First-principles data

crystal & space group & case & method & computed band gap E$_{g}$ [eV] \\
\hline
Hf$_{2}$TiSe$_{3}$Te$_{3}$ & P3m1, trigonal & +3% uniaxial strain parallel to [11$\bar{2}$0] & r2SCAN+D3(BJ)+SOC & 0.00 \\
Ge5Sn & P3m1 & - & HSEsol & 0.00 \\